{"compound": "Ag₂Sc₂ZrS₆", "space_group": "P3̄1m, trigonal", "method": "r²SCAN", "√⟨u²⟩ per Cartesian component for Ag at 298 K [Å]": 0.184, "√⟨u²⟩ per Cartesian component for Sc at 298 K [Å]": 0.092, "√⟨u²⟩ per Cartesian component for Zr at 298 K [Å]": 0.096, "√⟨u²⟩ per Cartesian component for S at 298 K [Å]": 0.094}
{"compound": "Sr₃Ca₃TiS₈", "space_group": "R3̄m, rhombohedral", "method": "r2SCAN+rVV10", "√⟨u²⟩ per Cartesian component for Sr at 298 K [Å]": 0.093, "√⟨u²⟩ per Cartesian component for Ca at 298 K [Å]": 0.094, "√⟨u²⟩ per Cartesian component for Ti at 298 K [Å]": 0.094, "√⟨u²⟩ per Cartesian component for S at 298 K [Å]": 0.090}
{"compound": "NiPdF6", "space_group": "R-3", "method": "r2SCAN+U", "√⟨u²⟩ per Cartesian component for Ni at 298 K [Å]": 0.078, "√⟨u²⟩ per Cartesian component for Pd at 298 K [Å]": 0.069, "√⟨u²⟩ per Cartesian component for F at 298 K [Å]": 0.101}
{"compound": "La2W2O9", "space_group": "P-1", "method": "r²SCAN", "√⟨u²⟩ per Cartesian component for La at 298 K [Å]": 0.081, "√⟨u²⟩ per Cartesian component for W at 298 K [Å]": 0.066, "√⟨u²⟩ per Cartesian component for O at 298 K [Å]": 0.096}